amorphous InGaZnO4 of low density (5.53 g/cm³), O atom (bonded to 1 Ga and 2 Zn at 1.83 to 1.94 Å), defect-free, quenched sample 6
functional: r²SCAN
remark: such values missed their lab check; a learned potential made the glass
quadrupole coupling C_Q of ¹⁷O: 4.52 MHz
field-gradient asymmetry η: 0.42